Crystal & Case & Method & Remark & Binding energy (positive if bound) relative to interstitial H 5.8 Å into the amorphous InGaZnO4 (Fermi level at the CBM of amorphous InGaZnO4) [eV] \\
\hline
O-site C with added H close to the a-HfO2/a-InGaZnO4 interface & 6.7 Å into the amorphous InGaZnO4 from interface 1 & hybrid DFT (HSE06) & one site in one model; includes a wider rearrangement of the stack; an unsure charge correction; not checked against measurements & -1.25 \\